DFT results

rSCAN gives SnNiCu2 (space group Pm, monoclinic) (strained +3% in shear between [001] and [010]) an average DOS within approximately ±0.2 eV of the Fermi level of 0.433 states/eV per atom, a strain energy of 1.881 meV per atom and a τ_shear of 1.485 GPa.
DFT (r2SCAN) predicts that ZrCo2 (space group Fd-3m) (+1.5% biaxial strain in the (001) plane, other dimensions held) has an average DOS within approximately ±0.2 eV of the Fermi level of 1.268 states/eV per atom, a strain energy of 8.304 meV per atom and an avg. in-plane stress (+ = tension) of 6.283 GPa.
DFT (PBE) gives TiMoN2 (space group P-3m1) (remark: doubtful) an average DOS within approximately ±0.2 eV of the Fermi level of 0.295 states/eV per atom.
DFT-LDA gives MnCoP (space group P-62m, hexagonal) an average DOS within approximately ±0.2 eV of the Fermi level of 0.804 states/eV per atom, a spin polarization near the Fermi level of -4.66 % and a max. atomic spin moment ms of 2.312 μ_B.
DFT (PBEsol) gives Ti2SiGe (space group C2/m, monoclinic) (-3.6% biaxial (010) strain at constant perpendicular cell length) an average DOS within approximately ±0.2 eV of the Fermi level of 0.469 states/eV per atom, a strain energy of 41.41 meV per atom and an avg. in-plane stress (+ = tension) of -13.23 GPa.
DFT (PBEsol) predicts that WTiZrSi6 (space group P2, monoclinic) ((001) in-plane biaxial strain of +0.75%) has an average DOS within approximately ±0.2 eV of the Fermi level of 0.260 states/eV per atom, a strain energy of 2.136 meV per atom and an avg. in-plane stress (+ = tension) of 3.148 GPa.
WC gives Cu2Sb (space group P4/nmm, tetragonal) an average DOS within approximately ±0.2 eV of the Fermi level of 0.319 states/eV per atom.
DFT (r2SCAN) predicts that WMoN2 (space group P-6m2, hexagonal) (+2.4% biaxial (10-10) strain at constant perpendicular cell length) has an average DOS within approximately ±0.2 eV of the Fermi level of 0.562 states/eV per atom.